Simulation summary

Q: What does r2SCAN ΔSCF give for a vacancy–phosphorus defect pair (V_Se–P_Se) in 2H-WSe2 (2H polytype, at the measured lattice, charge -1, atom: Se with 3 W at 2.49 to 2.51 Å, 3.5 Å from the defect) (remark: such values missed their lab check, which had only other elements)?
A: The core-level Se 3d binding-energy shift (relative to the perfect crystal) is -0.49 eV, the initial-state part of the Se 3d shift (relative to the perfect crystal) is -0.50 eV and the final-state (screening) part of the Se 3d shift (relative to the perfect crystal) is 0.01 eV.